At the optB88-vdW//rev-vdW-DF2 level, the elementary step CHNH2* + * → CHNH* + H* on Ru(10-15) (remark: the same calculation in rev-vdW-DF2 missed its lab check) shows an E_TS − E_IS, with the adsorbed reactant as initial state of 0.80 eV.
At the r²SCAN+rVV10//rev-vdW-DF2 level, the elementary step Rh(cyclo[CH2CHCHCHCHCH])(ads) → Rh(ads) + cyclo[CH2CHCHCHCHCH](ads) on the Rh(211) surface (remark: the same calculation in rev-vdW-DF2 missed its lab check; the slab's lower magnetic state isn't used) shows an E_TS − E_IS, with the adsorbed reactant as initial state of 0.65 eV.
According to rev-vdW-DF2, CHCHO(ads) → HCO(ads) + CH(ads) on Ir(211) (remark: this method missed its lab check) has an E_TS − E_IS, with the adsorbed reactant as initial state of 0.98 eV.
According to optB88-vdW//rev-vdW-DF2, CHCHCHCCH(ads) → CHCHCHC(ads) + CH(ads) on NiSi(010) (Ni–Si termination, axis order b < a < c) (remark: the same calculation in rev-vdW-DF2 missed its lab check; the surface itself rearranges) has an E_TS − E_IS, with the adsorbed reactant as initial state of 1.41 eV.